DFT results

## TiPdS₂ in R-3m
r2SCAN results
formation energy: -1.08 eV per atom

## YMoGe in P4/nmm
HSE06 results
remark: doubtful
formation energy: -0.56 eV per atom

## ordered In₀.₆Al₀.₄P₀.₆As₀.₄ in Imm2
r2SCAN results
formation energy: -0.49 eV per atom

## Hf₃Ni₂Ga in P4/mmm
WC results
remark: doubtful: it includes the strain energy of another functional's geometry
formation energy: -0.43 eV per atom

## SrCuSn in P4/nmm
PET-OMat-S (machine-learned potential) results
formation energy: -0.40 eV per atom

## AlHfTaO6 in P42nm
r2SCAN+D3(BJ)-ATM results
formation energy: -3.38 eV per atom

## ScZr₂PdCu₂Al₃ in Amm2
PET-OMAD-S (machine-learned potential) results
formation energy: -0.57 eV per atom

## In3N2P in I-4m2
vdW-DF-cx results
formation energy: 0.04 eV per atom

## Pb3SnSe4 in R-3m
PBEsol results
formation energy: -0.52 eV per atom

## Cs₃Au₂Cl in Immm
HSE06 results
formation energy: -0.86 eV per atom

## Zr2Te4SeS in Pm
LDA results
remark: doubtful: it includes the strain energy of another functional's geometry
formation energy: -0.88 eV per atom

## Na2WO2F4 in C2/m
LDA results
remark: doubtful: it includes the strain energy of another functional's geometry
formation energy: -2.64 eV per atom

## Nb₁₀MnRe in I4/mmm
MACE-MPA-0 (machine-learned potential) results
formation energy: -0.07 eV per atom

## ordered Rb₀.₅Na₀.₅MgBi in P4mm
r2SCAN results
formation energy: -0.56 eV per atom

## CdZr₃N in Pmmm
r2SCAN results
formation energy: -0.88 eV per atom

## BeHgZn₂S₄ in I-42m
HSE06 results
formation energy: -0.83 eV per atom

## Ag₂MgSnS₃Se in Cm
PET-OMAD-S+D3(BJ) (machine-learned potential) results
formation energy: -0.53 eV per atom

## BaCu₂Si in R-3m
r2SCAN results
formation energy: -0.30 eV per atom

## NaLiCdO2 in C2/m
r2SCAN+D4 results
remark: doubtful: it includes the strain energy of another functional's geometry
formation energy: -1.52 eV per atom

## ScNbS₄ in P2/c
LDA results
formation energy: -1.31 eV per atom

## ordered Mg₀.₈₇₅Hg₀.₁₂₅O in Pmmm
PBEsol+D3(BJ) results
remark: doubtful: it includes the strain energy of another functional's geometry
formation energy: -2.70 eV per atom

## Sn3Ge2Si3 in Cm
LDA results
formation energy: 0.11 eV per atom

## Ba₂GeO₄ in Pnma
HSE06 results
formation energy: -2.55 eV per atom

## LiYS₂ in P4/mmm
TPSS results
formation energy: -1.90 eV per atom